Computed values

| Compound | Symmetry | System | Theory | Minimum phonon frequency over q-points commensurate with a small supercell at a tensile strain of 20% (excluding acoustic modes at Γ, imaginary given as negative) [THz] |
|---|---|---|---|---|
| AlAs | F-43m | under a constant hydrostatic pressure of 8 GPa, in tension along [111], other stresses relaxed, stress and strain counted from the hydrostatic state | DFT (r2SCAN) | 2.38 |